DFT results

AlNi (Pm-3m), Hf_Al at the (110) APB, R = 1/2[1-11], after in-plane sliding away from the ideal structure; r2SCAN meta-GGA (remark: not checked against measurements); segregation energy (on the site nearest the fault plane, negative if bound) -0.193 eV
Rh (Fm-3m), Rh vacancy at the intrinsic stacking fault on (111); PBEsol on r2SCAN geometries (remark: not checked against measurements); segregation energy (on the site nearest the fault plane, negative if bound) -0.260 eV
SiC (F-43m), Ge_C at the (111) intrinsic stacking fault, net charge 0 e; r2SCAN (VASP) (remark: not checked against measurements); segregation energy (on the site nearest the fault plane, negative if bound) -0.035 eV; change in the fault energy per 1% of sites (of the C sites, estimated for a dilute random solution) 1.7 mJ/m²
P substituting for one Nb atom at a depth of 0.7 Å in Si-terminated NbSi₂(10-12), P shifts off the site during geometry optimization; BEEF-vdW on rescaled rev-vdW-DF2 geometries (remark: the same calculation in rev-vdW-DF2 missed its lab check on pure metals; reference state: metastable, as a structure with a displaced host atom lies lower); segregation energy (from the like site 4.1 Å deep, negative if this site is favored) -2.23 eV
BN (F-43m), Tl on B's site at the coherent twin boundary on (111), a rotation twin, charge 0; r2SCAN meta-GGA (remark: not checked against measurements); segregation energy (on the site nearest the fault plane, negative if bound) -0.271 eV; segregation energy (on the lowest site near the fault, negative if bound) -0.280 eV; change in the fault energy per 1% of sites (estimated for a dilute random solution) -6.9 mJ/m²
Mo (Im-3m), interstitial N at the coherent twin boundary on (112); r2SCAN meta-GGA (remark: not checked against measurements; may not be converged with the cell's size); segregation energy (on the lowest site in the fault, negative if bound) -1.369 eV
Ge (Fd-3m), As_Ge at the (111) extrinsic stacking fault, q = 0, including its carrier, as in heavily doped material; HSE06 on r2SCAN geometries (VASP) (remark: not checked against measurements; the cell has little or no gap); segregation energy (on the site nearest the fault plane, negative if bound) -0.008 eV; segregation energy (on the lowest site near the fault, negative if bound) -0.034 eV
F in place of one Ti atom in the top plane of the Si/Ti-terminated C54-TiSi2(131) surface, a < b < c setting, F relaxes off-site; r2SCAN+rVV10 on rescaled rev-vdW-DF2 geometries (remark: the same calculation in rev-vdW-DF2 missed its lab check on pure metals; metastable, as the impurity lies lower away from the site; reference state: a host atom moved far off its site); segregation energy (from the like site 4.6 Å deep, negative if this site is favored) -3.63 eV
Cu (Fm-3m), Pt_Cu at the (111) intrinsic stacking fault; r2SCAN meta-GGA (remark: not checked against measurements); segregation energy (on the site nearest the fault plane, negative if bound) 0.006 eV; segregation energy (on the lowest site near the fault, negative if bound) -0.007 eV
Ru (P6₃/mmc), Cr_Ru at the (0001) I2 stacking fault; RPBE on r2SCAN geometries (remark: not checked against measurements; this method finds another magnetic state); segregation energy (on the site nearest the fault plane, negative if bound) 0.048 eV
GaN (P6₃mc), Se substituting for N at a prismatic stacking fault (PSF) on (11-20), displacement vector 1/2[1-101], charge state +1; PBEsol on r2SCAN geometries (remark: not checked against measurements); segregation energy (on the site nearest the fault plane, negative if bound) -0.471 eV
Ag (Fm-3m), Fe substituting for Ag at the (111) coherent twin boundary; PBEsol on r2SCAN geometries (remark: not checked against measurements); segregation energy (on the site nearest the fault plane, negative if bound) 0.047 eV; segregation energy (on the lowest site near the fault, negative if bound) 0.009 eV
AlN (P6₃mc), C substituting for N at a prismatic stacking fault (PSF) on (11-20), displacement vector 1/2[1-101], charge state -1; r2SCAN meta-GGA (remark: not checked against measurements); segregation energy (on the site nearest the fault plane, negative if bound) 0.061 eV; segregation energy (on the lowest site near the fault, negative if bound) -0.009 eV
Al (Fm-3m), Ge_Al at the (111) intrinsic stacking fault; RPBE on rescaled r2SCAN geometries (VASP) (remark: not checked against measurements); segregation energy (on the site nearest the fault plane, negative if bound) -0.063 eV
molybdenum substituting for a single nickel atom 0.7 Å beneath the nickel-terminated (100) surface of delta-Ni₂Si, axes chosen so that b < a < c; rev-vdW-DF2 (remark: this method missed its lab check on pure metals); segregation energy (from the like site 3.8 Å deep, negative if this site is favored) 0.51 eV
ZnO (P6₃mc), Cd_Zn at the (0001) I2 stacking fault, net charge 0 e; HSE06 on r2SCAN geometries (remark: not checked against measurements); segregation energy (on the site nearest the fault plane, negative if bound) -0.032 eV